Simulation summary

At the SOGGA level, a (110)-oriented Na2LiCoH6 surface (Fm-3m) (4.9 Å slab) (remark: doubtful: it includes the strain energy of another functional's geometry) shows a surface energy of 0.61 J/m2.

According to DFT (r2SCAN), a (010)-oriented Nb3Ru surface (Immm) (9.0 Å slab) has a surface energy of 2.43 J/m2.

According to rVV10, a (110)-oriented CoPdNi2 surface (P4/mmm) (9.1 Å slab) (remark: doubtful: it includes the strain energy of another functional's geometry) has a surface energy of 2.12 J/m2.

According to DFT (r2SCAN), a (100)-oriented HfNiSi2 surface (P4/nmm) (3.7 Å slab) has a surface energy of 1.90 J/m2.

At the PET-MAD-S 1.6 (machine-learned potential) level, a (101)-oriented Ba3Ca4 surface (I4/mmm) (9.2 Å slab) shows a surface energy of 0.42 J/m2.

At the PET-OMat-S (machine-learned potential) level, a (001)-oriented ScZrZn3 surface (Cmcm) (8.5 Å slab) shows a surface energy of 1.36 J/m2.

At the optB86b-vdW level, the (110) surface of Nb2Ru3Al (P4/mmm) (8.7 Å film) (remark: doubtful: it includes the strain energy of another functional's geometry) shows a surface energy of 2.36 J/m2.

According to r2SCAN+SOC, a (100)-oriented Sc5SnTe5 surface (C2/m) (12.2 Å slab) (remark: doubtful: it includes the strain energy of another functional's geometry) has a surface energy of 1.01 J/m2.

According to r2SCAN+rVV10, a (11-20)-oriented KBiSSe surface (R3m) (4.2 Å slab) has a surface energy of 0.34 J/m2.

At the DFT-PBEsol level, a (110)-oriented Ta9Nb2 surface (C2/m) (8.9 Å slab) shows a surface energy of 2.79 J/m2.

At the r2SCAN+SOC level, a (10-10)-oriented TiNb2C surface (P63/mmc) (5.3 Å slab) (remark: doubtful: it includes the strain energy of another functional's geometry) shows a surface energy of 2.52 J/m2.

At the HISS level, a (110)-oriented MoPt3Cu2 surface (P4/mmm) (11.7 Å slab) (remark: doubtful: it includes the strain energy of another functional's geometry) shows a surface energy of 2.32 J/m2.

At the DFT-PBEsol level, the (11-20) surface of SrAg2SeTe (P3m1) (4.5 Å film) shows a surface energy of 0.37 J/m2.

At the hybrid DFT (HSE06) level, a (100)-oriented Co2Pd6Ni surface (Fmmm) (7.6 Å slab) (remark: doubtful: it includes the strain energy of another functional's geometry) shows a surface energy of 1.49 J/m2.

According to PET-OMat-S (machine-learned potential), a (110)-oriented FeCo3Ni2 surface (C2/m) (9.6 Å slab) has a surface energy of 2.39 J/m2.

At the DFT-PBEsol level, a (010)-oriented Sc3Cu surface (Immm) (7.1 Å slab) shows a surface energy of 1.22 J/m2.

According to DFT (r2SCAN), a (11-20)-oriented AuAg4In surface (P3m1) (4.4 Å slab) has a surface energy of 0.88 J/m2.

At the hybrid DFT (HSE06) level, a (001)-oriented BaAg4Sb2 surface (P42/mnm) (11.2 Å slab) (remark: doubtful: it includes the strain energy of another functional's geometry) shows a surface energy of 0.56 J/m2.

According to BEEF-vdW, a (101)-oriented Mg4SnSb surface (P4/mmm) (11.8 Å slab) (remark: doubtful: it includes the strain energy of another functional's geometry) has a surface energy of 0.48 J/m2.

At the hybrid DFT (HSE06) level, a (11-20) slab of KIrF6 (potassium hexafluoroiridate(V)) (R-3m) (11.4 Å slab) shows a surface energy of 0.06 J/m2.

According to DFT-PBEsol, a (100)-oriented In4AlPAs4 surface (I-4m2) (6.3 Å slab) has a surface energy of 0.66 J/m2.

According to SevenNet-l3i5 (machine-learned potential), the (010) surface of WPt2 (Immm) (7.9 Å film) has a surface energy of 2.35 J/m2.

According to DFT-PBEsol, a (100)-oriented HfNiSi3 surface (Cmmm) (3.9 Å slab) has a surface energy of 1.66 J/m2.

At the DFT-PBEsol level, the (100) surface of ErIr2Si2 (I4/mmm) (4.0 Å film) shows a surface energy of 2.19 J/m2.